| Crystal | Symmetry | Functional | Remark | Result |
|---|---|---|---|---|
| NdScOS2 | P4/nmm | PBEsol | - | ΔH_f -2.48 eV atom⁻¹ |
| YTaN2O | P2_1/c | MACE-MPA-0 (machine-learned potential) | - | polycrystalline shear modulus in the Voigt-Reuss-Hill approximation 77.20 GPa; Young's modulus (Voigt–Reuss–Hill average) 202.5 GPa; Poisson's ratio ν_H in the Hill approximation 0.312; longitudinal sound speed in the polycrystalline material 5.896 km/s; transverse wave speed c_T in a polycrystalline solid 3.084 km/s; elastic Debye temperature θ_D 438.6 K |
| CoPd4Sn5 | P4/mmm | PBEsol | - | cell volume per atom 17.5 Å³ per atom |
| Ni3GeTe4 | I-42m | PET-OMat-S (machine-learned potential) | without LO-TO splitting | highest phonon wavenumber at q = 0 (without LO–TO splitting) 223 cm-1 |